HoSiS3 (R-3)
functional: r2SCAN+rVV10
remark: 4f levels left out
computed smallest direct gap: 1.78 eV